Calculated properties

tetragonal Fe2CoNi in #123, -2.25% uniaxial strain along [100] by LDA (remark: doubtful: it includes the strain energy of another functional's geometry) => E(ε) − E(0) -5.923 meV/atom
HfWCN in Pmn21, on the lattice of NbWCN by LDA => density of states within about 0.2 eV of the Fermi energy 0.613 states/eV per atom
Si3Ge2Sn in Imm2, +1.2% biaxial strain in the (001) plane by PET-OMAD-S (machine-learned potential) => volume per atom 23.2 Å3/atom
Zn3Hg3Se2Te4 in P3m1 by LDA (remark: doubtful: it includes the strain energy of another functional's geometry) => formation energy per atom -0.28 eV/atom